DFT results

formula & space group & measured & functional & remark & enthalpy of formation [eV per atom] \\
\hline
tetragonal HfTaSi (hafnium tantalum silicide) & P4/nmm & - & TM & - & -0.7 \\
orthorhombic BeHg$_{3}$Se$_{2}$Te$_{2}$ & Pmm2 & - & DFT (r2SCAN) & - & -0.3 \\
ZrPdCu4 & F-43m & - & DFT-PBEsol & - & -0.3 \\
hexagonal TaSnSe$_{2}$ (tantalum tin selenide) & P$\bar{6}$m2 & - & LAK & - & -0.6 \\
rhombohedral CaPdP$_{2}$O$_{6}$ & R3 & - & DFT (r2SCAN) & - & -2.0 \\
LiBO2 & Cc & LiBO2 (P21/c): formation enthalpy -1032.2 kJ/mol (298.15 K) & DFT (LDA) & doubtful: it includes the strain energy of another functional's geometry & -2.6 \\
rhombohedral LuHBr & R$\bar{3}$m & - & PET-MAD-S 1.6 (machine-learned potential) & doubtful: it includes the strain energy of another functional's geometry & -1.3 \\
hexagonal Nb$_{4}$N$_{2}$PAs & P$\bar{6}$m2 & - & TM & - & -0.9 \\
tetragonal Hf-Au compound HfAu$_{4}$ & I4/m & - & MACE-MPA-0 (machine-learned potential) & - & -0.4 \\
In2Al4As3PSb2 & C2 & - & DFT-PBEsol & - & -0.3 \\
InGa2SbAs2 & Imm2 & - & DFT (r2SCAN) & - & -0.3 \\
orthorhombic InBSb$_{2}$ & Pmm2 & - & hybrid DFT (HSE06) & - & 1.0 \\
scheelite-type barium molybdate & I4$_{1}$/a & formation enthalpy -373.8 kcal/mol (298 K) & WC & - & -2.7 \\
B1 rubidium chloride & - & formation enthalpy -435.4 kJ/mol (298 K) & DFT-PBEsol & - & -2.0 \\
monoclinic Ga$_{3}$GeCN$_{3}$ & Pm & - & mBEEF & - & -0.3 \\
tetragonal Y-Au-In compound YAuIn$_{5}$ & P4/mmm & - & hybrid DFT (HSE06) & - & -0.4 \\
cubic Ru-Cu-Al compound RuCuAl$_{2}$ & Fm$\bar{3}$m & - & DFT-PBEsol & - & -0.4 \\
Al4InP3Se3 & Pmm2 & - & DFT (LDA) & doubtful: it includes the strain energy of another functional's geometry & -0.6 \\
TiNb3C2N2 & P4/mmm & - & PET-OMat-S (machine-learned potential) & - & -0.9 \\
hexagonal La-Lu-Ni-Cu compound LaLuNi$_{6}$Cu$_{4}$ & P6/mmm & - & MACE-MPA-0 (machine-learned potential) & - & -0.3 \\
rhombohedral ordered TlGaS$_{0.5}$Se$_{1.5}$ & R3m & - & HSE06+D3(BJ) & doubtful: it includes the strain energy of another functional's geometry & -0.4 \\
monoclinic Ba-In-Sn compound Ba$_{2}$InSn$_{3}$ & Cm & - & DFT-PBEsol & - & -0.6 \\
CdCN2 & R-3m & - & DFT (LDA) & doubtful: it includes the strain energy of another functional's geometry & 0.0 \\
orthorhombic hafnium germanate (HfGeO$_{4}$) & Pmn2$_{1}$ & - & DFT-PBEsol & - & -2.4 \\